r2SCAN predicts that SrLaGa4 [I-4m2] (on the lattice of SrLaSi4) has a density of electronic states g(E) within roughly 0.2 eV on either side of the Fermi level of 0.687 states/eV per atom, a ħω_p (directional average) of 4.062 eV, a Drude plasma frequency for light polarized in the basal plane of 3.675 eV, a free-carrier plasma energy in the c direction of 4.743 eV, a (ρλ)_avg over directions of 14.42 10⁻¹⁶ Ω m² and an in-plane ρλ product of 16.48 10⁻¹⁶ Ω m².

PBEsol gives orthorhombic Ga$_{4}$PAsSb$_{2}$ [Pmm2] (uniaxial ε_[010] = +1.5%, ε$_{⊥}$ = 0) a minimum optical phonon frequency ω$_{min}$ at the Γ point (imaginary modes negative) of 54.75 cm^-1.